crystal & system & functional & remark & result \\
\hline
an isolated pair of neutral Xe atoms & lowest electronic state found, the interaction energy over the bare nuclei's repulsion & scalar-relativistic r2SCAN & this method missed its lab check on noble gases' repulsion below 80 eV & screening function χ at an internuclear separation of 1.4 Å 0.00311; screening function χ at an internuclear separation of 1.5 Å 0.00247; screening function χ at an internuclear separation of 1.6 Å 0.00198; screening function χ at an internuclear separation of 1.8 Å 0.00129; screening function χ at an internuclear separation of 2 Å 0.000838; screening function χ at an internuclear separation of 2.2 Å 0.000535 \\
Ti–Xe pair (neutral atoms, isolated) & lowest electronic state found, the interaction energy over the bare nuclei's repulsion & scalar-relativistic r2SCAN & not checked against measurements & screening function χ at an internuclear separation of 0.25 Å 0.174; screening function χ at an internuclear separation of 0.3 Å 0.134; screening function χ at an internuclear separation of 0.35 Å 0.106; screening function χ at an internuclear separation of 0.4 Å 0.0852; screening function χ at an internuclear separation of 0.45 Å 0.0698; screening function χ at an internuclear separation of 0.5 Å 0.0573 \\
Sn–Lu pair (neutral atoms, isolated) & lowest electronic state found, the interaction energy over the bare nuclei's repulsion & scalar-relativistic r2SCAN & not checked against measurements & screening function χ at an internuclear separation of 0.4 Å 0.0619; screening function χ at an internuclear separation of 0.45 Å 0.0479; screening function χ at an internuclear separation of 0.5 Å 0.0376; screening function χ at an internuclear separation of 0.6 Å 0.0243; screening function χ at an internuclear separation of 0.7 Å 0.0162; screening function χ at an internuclear separation of 0.8 Å 0.0108 \\
Y–Hg pair (neutral atoms, isolated) & lowest electronic state found, the interaction energy over the bare nuclei's repulsion & scalar-relativistic r2SCAN & not checked against measurements & screening function χ at an internuclear separation of 2.4 Å 4.61e-05; screening function χ at an internuclear separation of 2.6 Å 1.03e-05; screening function χ at an internuclear separation of 2.8 Å -1.03e-05; screening function χ at an internuclear separation of 3 Å -1.94e-05 \\
Y–Xe pair (neutral atoms, isolated) & lowest electronic state found, the interaction energy over the bare nuclei's repulsion & scalar-relativistic r2SCAN & not checked against measurements & screening function χ at an internuclear separation of 2.4 Å 0.000190; screening function χ at an internuclear separation of 2.6 Å 0.000103; screening function χ at an internuclear separation of 2.8 Å 5.58e-05; screening function χ at an internuclear separation of 3 Å 3.07e-05; screening function χ at an internuclear separation of 3.25 Å 1.48e-05; screening function χ at an internuclear separation of 3.5 Å 6.91e-06 \\
an isolated pair of neutral Cl and Hg atoms & lowest electronic state found, the interaction energy over the bare nuclei's repulsion & scalar-relativistic r2SCAN & not checked against measurements & screening function χ at an internuclear separation of 0.7 Å 0.0230; screening function χ at an internuclear separation of 0.8 Å 0.0158; screening function χ at an internuclear separation of 0.9 Å 0.0109; screening function χ at an internuclear separation of 1 Å 0.00763; screening function χ at an internuclear separation of 1.1 Å 0.00541; screening function χ at an internuclear separation of 1.2 Å 0.00385 \\
Ar–Bi pair (neutral atoms, isolated) & lowest electronic state found, the interaction energy over the bare nuclei's repulsion & scalar-relativistic r2SCAN & not checked against measurements; lacks spin-orbit coupling, which matters here & screening function χ at an internuclear separation of 1 Å 0.00900; screening function χ at an internuclear separation of 1.1 Å 0.00676; screening function χ at an internuclear separation of 1.2 Å 0.00510; screening function χ at an internuclear separation of 1.3 Å 0.00385; screening function χ at an internuclear separation of 1.4 Å 0.00289; screening function χ at an internuclear separation of 1.5 Å 0.00216 \\
P–Fe pair (neutral atoms, isolated) & lowest electronic state found, the interaction energy over the bare nuclei's repulsion & scalar-relativistic r2SCAN & not checked against measurements & screening function χ at an internuclear separation of 1.1 Å 0.00674; screening function χ at an internuclear separation of 1.2 Å 0.00451; screening function χ at an internuclear separation of 1.3 Å 0.00287; screening function χ at an internuclear separation of 1.4 Å 0.00165; screening function χ at an internuclear separation of 1.5 Å 0.000775; screening function χ at an internuclear separation of 1.6 Å 0.000167 \\
Ge–Re pair (neutral atoms, isolated) & lowest electronic state found, the interaction energy over the bare nuclei's repulsion & scalar-relativistic r2SCAN & not checked against measurements & screening function χ at an internuclear separation of 0.8 Å 0.0110; screening function χ at an internuclear separation of 0.9 Å 0.00751 \\
Ni–Zn pair (neutral atoms, isolated) & lowest electronic state found, the interaction energy over the bare nuclei's repulsion & scalar-relativistic r2SCAN & not checked against measurements & screening function χ at an internuclear separation of 2 Å -5.79e-05; screening function χ at an internuclear separation of 2.2 Å -0.000138 \\
O–F pair (neutral atoms, isolated) & lowest electronic state found, the interaction energy over the bare nuclei's repulsion & scalar-relativistic r2SCAN & not checked against measurements; the basis may hold a barely bound electron too tightly & screening function χ at an internuclear separation of 0.7 Å 0.0323 \\
H–Kr pair (neutral atoms, isolated) & lowest electronic state found, the interaction energy over the bare nuclei's repulsion & scalar-relativistic r2SCAN & not checked against measurements & screening function χ at an internuclear separation of 0.25 Å 0.226; screening function χ at an internuclear separation of 0.3 Å 0.182; screening function χ at an internuclear separation of 0.35 Å 0.151; screening function χ at an internuclear separation of 0.4 Å 0.128; screening function χ at an internuclear separation of 0.45 Å 0.109; screening function χ at an internuclear separation of 0.5 Å 0.0930 \\
Be–Cs pair (neutral atoms, isolated) & lowest electronic state found, the interaction energy over the bare nuclei's repulsion & scalar-relativistic r2SCAN & not checked against measurements & screening function χ at an internuclear separation of 0.4 Å 0.114; screening function χ at an internuclear separation of 0.45 Å 0.0965; screening function χ at an internuclear separation of 0.5 Å 0.0818; screening function χ at an internuclear separation of 0.6 Å 0.0586; screening function χ at an internuclear separation of 0.7 Å 0.0426; screening function χ at an internuclear separation of 0.8 Å 0.0319 \\
an isolated pair of neutral Pd and Bi atoms & lowest electronic state found, the interaction energy over the bare nuclei's repulsion & scalar-relativistic r2SCAN & not checked against measurements; lacks spin-orbit coupling, which matters here & screening function χ at an internuclear separation of 1.2 Å 0.00300; screening function χ at an internuclear separation of 1.3 Å 0.00210; screening function χ at an internuclear separation of 1.4 Å 0.00144; screening function χ at an internuclear separation of 1.5 Å 0.000976; screening function χ at an internuclear separation of 1.6 Å 0.000647; screening function χ at an internuclear separation of 1.8 Å 0.000243 \\
Nb–Lu pair (neutral atoms, isolated) & lowest electronic state found, the interaction energy over the bare nuclei's repulsion & scalar-relativistic r2SCAN & not checked against measurements & screening function χ at an internuclear separation of 0.8 Å 0.0110; screening function χ at an internuclear separation of 0.9 Å 0.00745; screening function χ at an internuclear separation of 1 Å 0.00501; screening function χ at an internuclear separation of 1.1 Å 0.00338; screening function χ at an internuclear separation of 1.2 Å 0.00230; screening function χ at an internuclear separation of 1.3 Å 0.00156 \\
an isolated pair of neutral Ca and Ga atoms & lowest electronic state found, the interaction energy over the bare nuclei's repulsion & scalar-relativistic r2SCAN & not checked against measurements & screening function χ at an internuclear separation of 1.1 Å 0.00796; screening function χ at an internuclear separation of 1.2 Å 0.00580; screening function χ at an internuclear separation of 1.3 Å 0.00423; screening function χ at an internuclear separation of 1.4 Å 0.00312; screening function χ at an internuclear separation of 1.5 Å 0.00232; screening function χ at an internuclear separation of 1.6 Å 0.00174 \\
an isolated pair of neutral Be and Cr atoms & lowest electronic state found, the interaction energy over the bare nuclei's repulsion & scalar-relativistic r2SCAN & not checked against measurements & screening function χ at an internuclear separation of 0.7 Å 0.0427; screening function χ at an internuclear separation of 0.8 Å 0.0287; screening function χ at an internuclear separation of 0.9 Å 0.0194; screening function χ at an internuclear separation of 1 Å 0.0137; screening function χ at an internuclear separation of 1.1 Å 0.0103; screening function χ at an internuclear separation of 1.2 Å 0.00783 \\
N–I pair (neutral atoms, isolated) & lowest electronic state found, the interaction energy over the bare nuclei's repulsion & scalar-relativistic r2SCAN & not checked against measurements & screening function χ at an internuclear separation of 1.8 Å -0.000642; screening function χ at an internuclear separation of 2 Å -0.000829 \\
Ba–Hf pair (neutral atoms, isolated) & lowest electronic state found, the interaction energy over the bare nuclei's repulsion & scalar-relativistic r2SCAN & not checked against measurements; lacks spin-orbit coupling, which matters here & screening function χ at an internuclear separation of 1.8 Å 0.000360; screening function χ at an internuclear separation of 2 Å 0.000159; screening function χ at an internuclear separation of 2.2 Å 4.46e-05; screening function χ at an internuclear separation of 2.4 Å -1.52e-05; screening function χ at an internuclear separation of 2.6 Å -4.69e-05 \\
S–Au pair (neutral atoms, isolated) & lowest electronic state found, the interaction energy over the bare nuclei's repulsion & scalar-relativistic r2SCAN & not checked against measurements & screening function χ at an internuclear separation of 1.3 Å 0.00222; screening function χ at an internuclear separation of 1.4 Å 0.00141; screening function χ at an internuclear separation of 1.5 Å 0.000824; screening function χ at an internuclear separation of 1.6 Å 0.000407; screening function χ at an internuclear separation of 1.8 Å -8.28e-05; screening function χ at an internuclear separation of 2 Å -0.000293 \\
Ca–Sn pair (neutral atoms, isolated) & lowest electronic state found, the interaction energy over the bare nuclei's repulsion & scalar-relativistic r2SCAN & not checked against measurements & screening function χ at an internuclear separation of 0.25 Å 0.179; screening function χ at an internuclear separation of 0.3 Å 0.141; screening function χ at an internuclear separation of 0.35 Å 0.111; screening function χ at an internuclear separation of 0.4 Å 0.0893; screening function χ at an internuclear separation of 0.45 Å 0.0729; screening function χ at an internuclear separation of 0.5 Å 0.0606 \\
Rb–Xe pair (neutral atoms, isolated) & lowest electronic state found, the interaction energy over the bare nuclei's repulsion & scalar-relativistic r2SCAN & not checked against measurements & screening function χ at an internuclear separation of 1.3 Å 0.00432; screening function χ at an internuclear separation of 1.4 Å 0.00342; screening function χ at an internuclear separation of 1.5 Å 0.00272; screening function χ at an internuclear separation of 1.6 Å 0.00216; screening function χ at an internuclear separation of 1.8 Å 0.00136; screening function χ at an internuclear separation of 2 Å 0.000843 \\
Zn–Tl pair (neutral atoms, isolated) & lowest electronic state found, the interaction energy over the bare nuclei's repulsion & scalar-relativistic r2SCAN & not checked against measurements & screening function χ at an internuclear separation of 0.35 Å 0.0847; screening function χ at an internuclear separation of 0.4 Å 0.0664; screening function χ at an internuclear separation of 0.45 Å 0.0528; screening function χ at an internuclear separation of 0.5 Å 0.0422; screening function χ at an internuclear separation of 0.6 Å 0.0266; screening function χ at an internuclear separation of 0.7 Å 0.0174 \\
an isolated pair of neutral Rh and Hf atoms & lowest electronic state found, the interaction energy over the bare nuclei's repulsion & scalar-relativistic r2SCAN & not checked against measurements; lacks spin-orbit coupling, which matters here & screening function χ at an internuclear separation of 1.1 Å 0.00300; screening function χ at an internuclear separation of 1.2 Å 0.00193; screening function χ at an internuclear separation of 1.3 Å 0.00121; screening function χ at an internuclear separation of 1.4 Å 0.000707; screening function χ at an internuclear separation of 1.5 Å 0.000364; screening function χ at an internuclear separation of 1.6 Å 0.000132 \\